Computed values

When Cd3O2S (Cc) is calculated with r²SCAN+rVV10, the bulk modulus is 91 GPa.
We ran DFT (r2SCAN) on the gamma-Ni31Si12 (10-11) surface (no spin) and found that its surface energy is 2.29 J/m².